First-principles data

At the DFT-PBE level, B2NP [R3m] shows a softest optical mode frequency at q = 0 (negative if unstable) of 296.9 cm⁻¹.
At the DFT-r2SCAN level, a two-dimensional (2D) nanosheet of CdBr2 shows a softest optical mode frequency at q = 0 (negative if unstable) of 75.24 cm⁻¹.
According to PET-OMAD-S (machine-learned potential), ordered Na0.5Li0.5S [P63/mmc, #194] has a softest optical mode frequency at q = 0 (negative if unstable) of -44.84 cm⁻¹.
According to DFT-PBEsol, L12 NbZn3 [Pm-3m, #221] has a softest optical mode frequency at q = 0 (negative if unstable) of 148.8 cm⁻¹.